Si(100)-2×1 saturated with one OH and one H per dimer (OH groups aligned on one side of the row), band of the Si-H stretch of SiH bonded to three Si (one mode per cell) at the reacting site after the step O-H* + HfCl4 → O-HfCl3* + HCl, slab model with a cell area of 1.2 nm² by r²SCAN+rVV10 (remark: the product may have lower forms) => mean length of the bonds involved in the stretch 1.488 Å, longitudinal interatomic force constant (Cartesian IFC) of the bond 16.4 eV/Å²
NH₂-terminated α-cristobalite SiO₂(101) (4.9 NH₂/nm²), band of the symmetric N-H stretch of weakly hydrogen-bonded NH2 bonded to Si (the higher in wavenumber of 2 such; 2 modes per cell) at the reacting site before the step N-H* + Hf(NEtMe)4 → N-Hf(NEtMe)3* + HNEtMe, slab model with a cell area of 1.6 nm² by rev-vdW-DF2 (remark: one of several forms of this termination) => mean length of the bonds involved in the stretch 1.026 Å